orthorhombic (Pca2_1) ZrO₂(001) ferroelectric capacitor with W(110) electrodes at zero bias, 8 cation planes thick, bcc W strained to fit the film, abrupt single-domain model, polarization counted from cubic fluorite, with 1/2 N added for each outermost cation at its top interface | RPBE on r2SCAN+rVV10 geometries (remark: not checked against measurements; such voltages were far off in lab checks, mostly with the wrong sign) | Vbi at D = 0 (top electron barrier minus bottom): -0.21 V
polar Pca2_1 Hf₀.₅Zr₀.₅O₂(001) slab between the Ti faces of two TiN(111) electrodes shorted together, 8 cation planes thick, ordered alloy, rock-salt TiN strained to fit the film, abrupt single-domain model, polarization counted from cubic fluorite, with 1/2 O removed and 1/2 N added for each outermost cation at its top interface | PBEsol on r2SCAN+rVV10 geometries (remark: not checked against measurements; such voltages were far off in lab checks, mostly with the wrong sign) | Vbi at D = 0 (top electron barrier minus bottom): 0.13 V
a shorted capacitor of polar (Pca21) Hf0.5Zr0.5O2 (111) between Ru(0001) electrodes, 6 cation planes thick, ordered alloy, hcp Ru strained to fit the film, abrupt single-domain model, polarization counted from cubic fluorite, with W in place of the metal of the electrode's first plane at its top interface | r2SCAN+rVV10 (remark: not checked against measurements; such voltages were far off in lab checks, mostly with the wrong sign) | Vbi at D = 0 (top electron barrier minus bottom): -0.50 V
shorted capacitor of wurtzite Al0.67Sc0.33N (0001) on Pt(111) and under Zr-ended ZrN(111), 8 cation planes thick, ordered alloy with zigzag chains of the rarer cation, fcc Pt and rock-salt ZrN strained to fit the film, abrupt single-domain model | PBEsol on r2SCAN+rVV10 geometries (remark: not checked against measurements; a band edge may be pinned at the Fermi level; such voltages were far off in lab checks, mostly with the wrong sign) | Vbi at D = 0 (top electron barrier minus bottom): -1.14 V
a shorted capacitor of polar (Pca21) ZrO2 (001) between Ti-ended TiN(111) electrodes, 8 cation planes thick, rock-salt TiN strained to fit the film, abrupt single-domain model, polarization counted from cubic fluorite, with 1/2 F added for each outermost cation at its top interface | RPBE on r2SCAN+rVV10 geometries (remark: not checked against measurements; a band edge is near the Fermi level in r2SCAN+rVV10, so carriers may spill into the film; electrons in the film probably pin an interface's barrier; such voltages were far off in lab checks, mostly with the wrong sign) | Vbi at D = 0 (top electron barrier minus bottom): 0.23 V
orthorhombic (Pca2_1) HfO₂(001) ferroelectric capacitor with Mo(110) electrodes at zero bias, 8 cation planes thick, bcc Mo strained to fit the film, abrupt single-domain model, polarization counted from cubic fluorite, with 1/2 H added for each outermost cation at its top interface | RPBE on r2SCAN+rVV10 geometries (remark: not checked against measurements; such voltages were far off in lab checks, mostly with the wrong sign) | Vbi at D = 0 (top electron barrier minus bottom): -0.10 V